According to r2SCAN+rVV10//rev-vdW-DF2, the reaction HCOOH* → HCO* + OH* on Ru(10-15) precovered with 1.2 dmpd per nm² (1.69 nm² cell, dmpd: 2,4-dimethylpentadienyl) (remark: the same calculation in rev-vdW-DF2 missed its lab check on clean surfaces' barriers; the clean surface's cell may differ in width) has an ETS(covered) − ETS(clean), both relative to the gas phase of 0.15 eV.

According to r2SCAN+rVV10//rev-vdW-DF2, the reaction Ir(hfac)(CO)₂* → Ir(hfac)(CO)* + CO* on Ir(111) precovered with 7.4 Si per nm² (1.61 nm² cell, hfac: hexafluoroacetylacetonate) (remark: the same calculation in rev-vdW-DF2 missed its lab check on clean surfaces' barriers; the barrier may be too high, as the path starts above the reactants' lowest state; it binds differently on the clean surface) has an ETS(covered) − ETS(clean), both relative to the gas phase of 0.83 eV.

At the r2SCAN+rVV10//rev-vdW-DF2 level, the reaction MoH2Cp2* → MoH2(cyclo[CCHCHCHCH])(Cp)* + H* on Mo(110) precovered with 10.3 CO per nm² (supercell area of 1.75 nm²) (remark: the same calculation in rev-vdW-DF2 missed its lab check on clean surfaces' barriers; the barrier may be far too high, as the path may not begin at the reactant's lowest pose) shows an ETS(covered) − ETS(clean), both relative to the gas phase of 2.45 eV.

According to RPBE//rev-vdW-DF2, the reaction Rh(hfac)(CO)₂* → Rh(hfac)(CO)* + CO* on Rh(211) precovered with 11.2 B per nm² (1.78 nm² cell, hfac: hexafluoroacetylacetonate) (remark: it binds differently on the clean surface) has an ETS(covered) − ETS(clean), both relative to the gas phase of 0.44 eV.